First-principles data

formula  symmetry  system  theory  remark  result
AgCu$_{5}$(010) surface  Cmmm, No. 65  10.9-Å-thick slab  LDA  -  DOS within ~0.2 eV of E$_{F}$ 0.257 states/eV per atom
In$_{5}$AlP$_{6}$  Pmm2, No. 25  point defect $\mathrm{Hg_{In}}$ (site 2 of 3), 1 out of 10  GGA-PBEsol  -  energy of substitution 1.36 eV
BeZn$_{2}$Te$_{3}$  -  slab cut parallel to the (100) plane, approximately 8 Å thick, {110} in cubic notation, with oxygen replacing the outermost tellurium  r²SCAN  -  valence band maximum below the vacuum level 6.36 eV
V$_{3}$Mn$_{2}$Fe  P4/mmm, No. 123  -  r²SCAN  doubtful  DOS within ~0.2 eV of E$_{F}$ 0.506 states/eV per atom; spin polarization around the Fermi energy 20.27 %; largest local spin magnetic moment μ$_{spin}$ 2.868 Bohr magnetons
HfGe3Si2N8  C2/m  C substituting for N (next to 1 Ge, 1 Hf and 2 Si), 1 in 16  LDA  doubtful: the moment doesn't fit the electron count, so bands are partly filled on this k-mesh  net spin magnetic moment per cell 0.873 Bohr magnetons; largest local spin magnetic moment μ$_{spin}$ 0.279 Bohr magnetons
hafnium germanate (HfGeO$_{4}$)  Cmmm, No. 65  neutral point defect $\mathrm{Vac_{O}}$ (next to 1 Ge and 2 Hf), 24-atom supercell, referenced to the pure elements  MACE-MPA-0 (machine-learned potential)  -  formation enthalpy 5.26 eV
Ni$_{6}$BSi$_{2}$  P31m, No. 157  neutral point defect $\mathrm{Ni_{Si}}$, 27-atom supercell, referenced to the pure elements  HSE  doubtful: it includes the strain energy of another functional's geometry  formation enthalpy 2.80 eV
PdAuSn$_{6}$Sb$_{2}$(100) surface  C2, No. 5  17.4-Å-thick slab  r²SCAN  -  DOS within ~0.2 eV of E$_{F}$ 0.373 states/eV per atom
TaIr$_{7}$  Fm$\bar{3}$m, No. 225  neutral point defect $\mathrm{Vac_{Ta}}$, 32-atom simulation cell  r²SCAN  -  mean radial shift ⟨Δr⟩ of the defect's first neighbours (negative if inward) -0.012 Å; greatest distance moved by any host atom 0.012 Å
Zr$_{3}$Sb$_{4}$  I4/mmm, No. 139  point defect $\mathrm{Si_{Sb}}$ (next to 4 Sb and 6 Zr), with 5% silicon  r2SCAN+SOC  -  DOS within ~0.4 eV of E$_{F}$ 0.470 states/eV per atom
Mo3VSe8  P-6m2  Ga substituting for Mo (site 2 of 2), 1 in 9  r2SCAN+rVV10  -  length of lattice vector a 3.349 Å; unit-cell parameter c 25.89 Å; average distance from the dopant site to its 6 nearest neighbors 2.599 Å; relative change in volume per atom 1.481 %
Al$_{3}$P$_{2}$As  Cmc2$_{1}$, No. 36  point defect $\mathrm{Sn_{Al}}$ (site 2 of 3), 1 out of 36  HSE  -  energy of substitution 2.49 eV
Ba2Sr2Ga12AlIn3  I4mm  -  PET-OMat-S (machine-learned potential)  -  cell volume per atom 24.3 Å3/atom
Ta2Mo3S5Se5  Cm  -  rVV10  -  formation energy from the elements -0.84 eV per atom
Ti3Nb2C2N3  I4/mmm  B substituting for N (next to 2 Nb and 4 Ti), 1 in 15  vdW-DF2  doubtful: it includes the strain energy of another functional's geometry  energy of substitution 1.42 eV
Ir$_{2}$NiO$_{6}$(100) surface  P4$_{2}$/mnm, No. 136  6.6-Å-thick slab  r²SCAN  -  surface energy γ 1.92 J/m^2
Nb$_{4}$AlC$_{3}$  P6$_{3}$/mmc, No. 194  point defect $\mathrm{Sn_{Al}}$, with 25% tin  GGA-PBEsol  -  DOS within ~0.4 eV of E$_{F}$ 0.331 states/eV per atom
β-tungsten monoboride  -  point defect $\mathrm{Ga_{B}}$, 1 out of 14  r²SCAN  -  length of lattice vector a 3.194 Å; cell parameter along the b axis 8.514 Å; unit-cell parameter c 3.147 Å; average distance from the dopant site to its 2 nearest neighbors 2.110 Å; relative change in volume per atom 3.434 %
VAu$_{3}$(110) surface  P4/nmm, No. 129  4.4-Å-thick slab  GGA-PBEsol  -  DOS within ~0.2 eV of E$_{F}$ 0.686 states/eV per atom
Mn$_{2}$Ga$_{2}$Si(0001) surface  P$\bar{3}$m1, No. 164  10.0-Å-thick slab  rMS-RPBEl  -  workfunction 4.30 eV
BaSn$_{2}$O$_{3}$(100) surface  Imma, No. 74  9.2-Å-thick slab  HSE  -  EA 3.03 eV
HgGeSe  P3m1, No. 156  -  MVS  -  DOS within ~0.4 eV of E$_{F}$ 0.203 states/eV per atom
LiZnCl$_{3}$  -  neutral point defect $\mathrm{Vac_{Cl}}$ (2-fold site) in a sheet, 40-atom simulation cell  SCAN+rVV10  doubtful  EA 4.97 eV
LaPdAuSn2  P21/m  -  HISS+SOC  -  DOS within ~0.2 eV of E$_{F}$ 0.330 states/eV per atom
Ba2InO4  I4/mmm  -  SevenNet-l3i5 (machine-learned potential)  -  K$_{0}$ 84 GPa
Cd$_{2}$ZnHg$_{3}$S$_{5}$Te  P1, No. 1  -  r²SCAN  -  conduction-band effective mass 0.08 m_0
AgBiSF$_{2}$  Cmcm, No. 63  point defect $\mathrm{P_{S}}$, 1 out of 6  GGA-PBEsol  -  net spin magnetic moment per cell 1 Bohr magnetons; largest local spin magnetic moment μ$_{spin}$ 0.337 Bohr magnetons
SrO4Cl2  Ccce  sheet, 2 layers  r2SCAN+D3(BJ)  -  cleavage energy 0.30 J/m^2
AsSe$_{2}$  C2, No. 5  -  r2SCAN+D3(BJ)  -  theoretical lowest direct band-gap energy E$_{dir}$ 1.478 eV
MgZn$_{2}$S$_{3}$(010) surface  Imm2, No. 44  5.8-Å-thick slab  sX-LDA  doubtful: it includes the strain energy of another functional's geometry  surface energy γ 0.65 J/m^2
MoVS$_{4}$  -  point defect $\mathrm{As_{S}}$ (next to 2 Mo and 1 V) in a sheet, 1 out of 24  r2SCAN+SOC  -  DOS within ~0.4 eV of E$_{F}$ 0.510 states/eV per atom
Ni$_{5}$Al$_{3}$  Cmmm, No. 65  -  HSE  -  DOS within ~0.4 eV of E$_{F}$ 0.297 states/eV per atom